First-principles data

Task: estimate the r2SCAN meta-GGA result for the (001) surface of NbRh (Pmma) (ending in Rh over 2 Nb).
Answer: workfunction 4.52 eV

Task: estimate the r²SCAN with HSE06 band edges result for Al_{i} in hexagonal ScAl3C3 (P6_3/mmc) (remark: further charges may be stable).
Answer: (+3/+2) charge transition level above the VBM 0.73 eV, (+3/+2) charge transition level below the CBM 0.02 eV, (+2/+1) charge transition level above the VBM 0.74 eV, (+2/+1) charge transition level below the CBM 0.01 eV, (+1/0) charge transition level above the VBM 0.74 eV and (+1/0) charge transition level below the CBM 0.00 eV

Q: What does r2SCAN meta-GGA give for a (0001)-oriented surface of trigonal Zr6CN (P-31c) (terminated by 3 Zr over C)?
A: The workfunction is 4.21 eV.

Task: estimate the r²SCAN with HSE06 band edges result for As_{Se} in orthorhombic Na2PtSe2 (Cmc2_1) (site 4a: 0 0.22 0.5) (remark: further charges may be stable).
Answer: number of unpaired spins in charge state 0 1 and number of unpaired spins in charge state -1 0.00

Q: What does r2SCAN meta-GGA give for a (1 1 0)-oriented surface of L12 MnZn3 (Pm-3m) (terminated by 2 Zn over MnZn)?
A: The workfunction is 4.09 eV.

Task: estimate the HSE06 hybrid DFT result for Ta_{Zr}-C_{O} in monoclinic ZrO2 (remark: the host may rearrange around C_O–Ta_Zr(+7); C_O–Ta_Zr(+7) may not be converged).
Answer: (+7/+5) charge transition level above the VBM 2.02 eV and (+7/+5) charge transition level below the CBM 3.19 eV

Q: What does HSE06 hybrid DFT give for a (0 1 0)-oriented surface of orthorhombic BaSrMgAsP (Cmc2_1) (terminated by Ba over P, from the bulk band edges)?
A: The conduction band minimum below the vacuum level is 1.33 eV.

Q: What does r2SCAN meta-GGA give for a (1 1 0)-oriented surface of tetragonal Sr2CoN2 (I4/mmm) (terminated by Sr2CoN2 over Sr2CoN2, from the bulk band edges)?
A: The ionization energy is 3.61 eV.

Task: estimate the r²SCAN+U result for a (0 1 0)-oriented surface of triclinic CuMoF6 (P-1) (terminated by F over F and F).
Answer: shift of the outer F atoms toward the vacuum, relative to the slab midplane -0.02 Å

Q: What does r2SCAN meta-GGA give for a (10-10)-oriented surface of hexagonal YV6Sn6 (P6/mmm) (terminated by 2 Sn over 4 V)?
A: The workfunction is 4.27 eV.

Task: estimate the r2SCAN meta-GGA result for a (0 1 0)-oriented surface of orthorhombic MnCoAl12 (Amm2) (terminated by 4 Al over MnCoAl4).
Answer: surface energy σ 1.23 J/m2

Task: estimate the r²SCAN+rVV10 with HSE06 band edges result for Fe_{Zn} in orthorhombic HgZn3Se4 (Pmn2_1) (lattice site 2a (0 0.83 0.49), growth environment most favourable for its incorporation) (remark: further charges may be stable).
Answer: E_f(q = +1, E_F = E_VBM) -0.42 eV, E_f(q = 0, E_F = E_VBM) 0.30 eV and E_f(q = -1, E_F = E_VBM) 2.31 eV